Calculated properties

* m-ZrO2, Sc_Zr-Ti_Zr associate, charge 0, spin 1/2, about C1 symmetry, nucleus: Zr with 7 O at 2.06 to 2.26 Å, 2.26 Å from the atom with the most spin: DD-PBE0 on HSE06 geometries (remark: a lower, rearranged state exists; the isotropic part is numerically unsure by about 3 MHz; the isotropic part lacks core polarization) isotropic component of the ⁹¹Zr hyperfine tensor 8.89 MHz